Simulation summary

K2SCl4Br2 (space group I4/m, tetragonal) by r2SCAN meta-GGA => formation enthalpy -1.10 eV per atom
Nb12AlSi5C6 (space group P-62m, hexagonal) by r2SCAN meta-GGA => formation enthalpy -0.63 eV per atom
Cu4Al3GaSe2Te6 (space group P1, triclinic) by BLYP+D3 (remark: doubtful: it includes the strain energy of another functional's geometry) => formation enthalpy -0.40 eV per atom
Mg2SiSe4 (space group Fd-3m, cubic) by DFT (PBEsol) => formation enthalpy -0.78 eV per atom
IrSn2Pb2 (space group Pnc2) by DFT (PBEsol) => formation enthalpy -0.08 eV per atom
Sr2AlGeBi (space group P21/m, monoclinic) by DFT (PBEsol) => formation enthalpy -0.57 eV per atom
NbCr2Mn3Ru6 (space group C2/m) by HSE06 hybrid DFT (remark: doubtful: it includes the strain energy of another functional's geometry) => formation enthalpy -0.03 eV per atom
La2NiCuGe2 (space group P-6m2, hexagonal) by DFT (PBEsol) => formation enthalpy -0.70 eV per atom
CsKCd2P2 (space group P-3m1, trigonal) by HSE06 hybrid DFT => formation enthalpy -0.38 eV per atom
WPtCu (space group P4/nmm) by vdW-DF (remark: doubtful: it includes the strain energy of another functional's geometry) => formation enthalpy -0.10 eV per atom
Pd3Se2 (space group Cmcm, orthorhombic) by HSE06 hybrid DFT (remark: doubtful: it includes the strain energy of another functional's geometry) => formation enthalpy -0.33 eV per atom
Fe5Si3 (space group Cmmm) by PET-OMat-S (machine-learned potential) => formation enthalpy -0.42 eV per atom; vs observed: Fe5Si3 (P63/mcm): formation enthalpy -245 kJ/mol (298 K)
Cd2Hg2STe3 (space group R3m) by PBEsol+D3(BJ) (remark: doubtful: it includes the strain energy of another functional's geometry) => formation enthalpy -0.17 eV per atom
BaCrS3 (space group P63/mmc, hexagonal) by r2SCAN meta-GGA (remark: doubtful: it includes the strain energy of another functional's geometry) => formation enthalpy -1.41 eV per atom
Ga2TeS (space group P2/m, monoclinic) by rev-vdW-DF2 => formation enthalpy -0.50 eV per atom
Ba2NiPd3P8 (space group P-4m2, tetragonal) by HSE06 hybrid DFT => formation enthalpy -0.77 eV per atom
InGa3TeSe2S (space group Pm) by PET-OMAD-S+D3(BJ) (machine-learned potential) => formation enthalpy -0.44 eV per atom
Pd3PtCu4 (space group Im-3m) by DFT (PBEsol) => formation enthalpy -0.11 eV per atom
Zr2TiPt2Ni (space group P21/m, monoclinic) by r2SCAN meta-GGA => formation enthalpy -0.88 eV per atom
Hf2Zr2V3Fe3W2 (space group R3m, rhombohedral) by r2SCAN meta-GGA => formation enthalpy -0.07 eV per atom
In2AlTe4 (space group I-42m) by DFT-LDA (remark: doubtful: it includes the strain energy of another functional's geometry) => formation enthalpy -0.24 eV per atom
SrNiGe2 (space group Cmcm, orthorhombic) by SevenNet-l3i5 (machine-learned potential) => formation enthalpy -0.54 eV per atom
Ca4N2ClI (space group R-3m, rhombohedral) by HSE06 hybrid DFT => formation enthalpy -1.43 eV per atom
Sr2BiSbO2Te3 (space group Cm, monoclinic) by MACE-MPA-0+D3(BJ) (machine-learned potential) => formation enthalpy -1.48 eV per atom
ScGeTe4 (space group Cmc21, orthorhombic), nanosheet, 1L by PET-OMAD-S (machine-learned potential) (remark: doubtful: it includes the strain energy of another functional's geometry) => formation enthalpy -0.46 eV per atom
Sb6S4Te5 (space group Cm, monoclinic) by rVV10 => formation enthalpy -0.19 eV per atom
bismuth selenochloride (space group Pnma, orthorhombic) by DFT (PBEsol) => formation enthalpy -0.67 eV per atom
BaSrIrBiO6 (space group P1, triclinic) by r2SCAN meta-GGA => formation enthalpy -1.89 eV per atom
Cs6AgAuO2 (space group P-6m2, hexagonal) by SevenNet-l3i5+D3(BJ) (machine-learned potential) => formation enthalpy -0.67 eV per atom
Zn2Cd2SSeTe2 (space group P-4) by DFT (PBEsol) => formation enthalpy -0.50 eV per atom
TeO2 (space group Fdd2) by DFT (PBEsol) (remark: doubtful: it relaxed to a cell whose proportions differ from the given one's by over 8%) => formation enthalpy -1.04 eV per atom; vs observed: TeO2 (P41212): formation enthalpy -324.8 kJ/mol
Fe8Co2Si (space group C2/m) by r2SCAN meta-GGA (remark: doubtful: it includes the strain energy of another functional's geometry) => formation enthalpy -0.11 eV per atom